{"compound": "MnFe₃Al₄", "space_group": "P4/mmm", "method": "DFT (LDA)", "m_L (most magnetic element) [μB]": 0.049, "ν (Hill average)": 0.255, "polycrystalline longitudinal elastic wave velocity v_l [km s⁻¹]": 7.575, "transverse elastic wave velocity in the polycrystal [km s⁻¹]": 4.344, "Debye temperature from elastic constants [K]": 638.7}
{"compound": "InAl₂B₂Sb₄P", "space_group": "Imm2", "system": "lattice fixed to that of InAl₂B₂Sb₄As", "method": "LAK", "remark": "doubtful", "effective mass of electrons [m_e]": 0.22}
{"compound": "Cd₄ZnSe₃STe", "space_group": "C2", "system": "C2 atomic arrangement with 50% mixed pairs", "method": "DFT-HSE06", "formation energy per atom [eV atom⁻¹]": -0.72}
{"compound": "Co₆NiTa₂Ti₂", "space_group": "P3m1", "method": "r2SCAN+rVV10", "volume [Å³ per atom]": 12.6}
{"compound": "Se₂S", "space_group": "P2₁", "system": "-2.4% (001) biaxial strain", "method": "DD-PBE0", "computed minimum direct band gap [eV]": 2.423}
{"compound": "GeTeF₆", "space_group": "R3̄", "system": "under 15 GPa", "method": "optB86b-vdW", "harmonic mean of the directional hole effective masses [m_e]": 0.623}
{"compound": "rhombohedral S", "method": "DFT (LDA)", "median optical transition energy E_med [eV]": 5.693}
{"compound": "InFeB₂O₆", "space_group": "R3̄", "system": "parallel spin alignment", "method": "TASK", "net spin moment [μ_B/atom]": 0.50}
{"compound": "Cs3MoO3H3", "space_group": "R3", "system": "+2% uniaxial strain along [1-100]", "method": "DFT-r2SCAN", "remark": "doubtful: the cell's symmetry or starting geometry may have kept it from a lower structure", "strain energy [meV per atom]": 0.985, "uniaxial tensile stress (negative in compression) [GPa]": 0.565}
{"compound": "C28H32CdO9", "space_group": "C2", "method": "DFT (LDA)", "computed energy gap [eV]": 2.84}
{"compound": "Y₄Ag₄Se₃STe₄", "space_group": "Pm", "method": "r2SCAN+SOC", "computed energy gap [eV]": 1.73}
{"compound": "wolframite InNbO₄", "system": "+1.5% [010] uniaxial strain", "method": "DFT-HSE06", "optical absorption threshold at 10 per micron [eV]": 5.210, "589 nm reflectivity [%]": 13.47, "RI at 589 nm": 2.160, "optical constant k at λ = 589 nm": 0.000, "RI at 193 nm": 2.570, "optical constant k at λ = 193 nm": 1.460}